rev-vdW-DF2 run on the reaction CH3C(CH2)(CH3)N* → CH3C(CH2)CH3* + N* on Si-terminated Mo5Si3(110) (remark: not checked against measurements) finished: reaction energy (each species adsorbed separately) = -0.22 eV
ωB97M-V/SMD//B3LYP-D4 with 12 explicit outer waters run on formation of [TiOCl2(H2O)3] and H2O from [TiCl(OH)3(H2O)2], Cl⁻ and H⁺ in aqueous solution (remark: not checked against measurements, and ωB97M-V/SMD's mean absolute error on binding constants is 1.8 log units) finished: log10 of the equilibrium constant at 25 °C = 2.5, standard Gibbs energy of reaction at 25 °C = -14.5 kJ/mol
HSE06-D3(BJ)//r²SCAN+rVV10 with a CCSD(T) cluster correction run on Cl-terminated Si(100)-(2×1) (one Cl per dimer atom), etch step (*Si)2(*SiCl)Si• + NF3(g) → (*Si)2(*SiCl)SiF + NF2(g) (the dangling bond taking F from NF3), 1.18 nm² cell (remark: not checked against measurements) finished: adsorption energy before reaction (negative if bound) = -0.12 eV, reaction energy (from the separated reactants to the separated products) = -3.27 eV, reaction energy (from the separated reactants to the adsorbed products, before desorption) = -3.38 eV, desorption energy of the gaseous product = 0.11 eV
transition-state theory on r²SCAN+rVV10 (no better than guessing on published processes) run on amorphous WO3 slab model of tungsten native oxide with 4.1 OH/nm² relative to an amorphous SiO2 slab with 4.1 OH/nm², initial uptake of MoCl5 after the inhibitor (dimethylamino)trimethylsilane (100 Pa; a layer with a one-molecule gap in each cell wherever it stays), precursor at 10 Pa (remark: this method missed its lab check on sticking probabilities; first steps on ideal surfaces, not a film's selectivity; one patch of a glass that a learned potential made; the limits are for a further step that takes 1 s or no time; the slab has a lower form; this approach missed its lab check on selectivity; uptake on oxidised W is rough) finished: lower limit of log10 of the uptake rate on oxidised W over that on SiO2 (250 °C) = -2.3, upper limit of log10 of the uptake rate on oxidised W over that on SiO2 (250 °C) = 5.9
transition-state theory on HSE06-D3(BJ)//r²SCAN+rVV10 run on OH-terminated amorphous Al2O3 (7.2 OH nm⁻²), reaction O-H* + SiMe(NMe2)3 → O-SiMe(NMe2)2* + HNMe2 (SiMe(NMe2)3 = tris(dimethylamino)(methyl)silane), 1.11 nm² cell, gas at 10 Pa (remark: r2SCAN+rVV10 missed its lab check on sticking probabilities; a higher saddle may lie on the way; one patch of a glass that a learned potential made; the slab has a lower form) finished: Arrhenius activation energy of the reaction from the adsorbed state (250 °C) = 0.71 eV, log10 of the rate constant of the reaction from the adsorbed state in s⁻¹ (250 °C) = 4.9, log10 of the reaction probability per collision (250 °C) = -7.8
HSE06 on r²SCAN geometries run on InGaZnO4 (amorphous, low density, 4.75 g/cm³), O atom (bonded to 1 In, 1 Ga and 1 Zn; 3.80 Å from the defect) at an O vacancy holding two H (charge +2; as one H on metal and a hydroxyl; the missing O was bonded to 1 In and 3 Zn; nearest metals Zn at 1.9 Å, In at 1.9 Å, Zn at 2.0 Å, Zn at 3.1 Å and Zn at 3.2 Å) (remark: such values missed their lab check; a learned potential made the glass) finished: quadrupole coupling C_Q of ¹⁷O = 4.37 MHz
PBE0-D3(BJ)//ωB97X-D3(BJ) run on the gas-phase protolysis BBr3 + HCOOH → BBr2OCHO + HBr finished: reaction enthalpy at 298 K = -18.9 kJ/mol
DFT (r2SCAN) run on S-doped Σ3 (111)[1-10] symmetric tilt grain boundary of fcc Rh, one solute atom per 0.75 nm² (remark: only its sign was checked against measurements; the host has moments that may be an artifact) finished: Rice-Wang change in the work of separation per solute atom (negative if embrittling) (solute left where the cleavage finds it) = -2.12 eV, change in the work of separation per area (solute left where the cleavage finds it) = -0.45 J/m²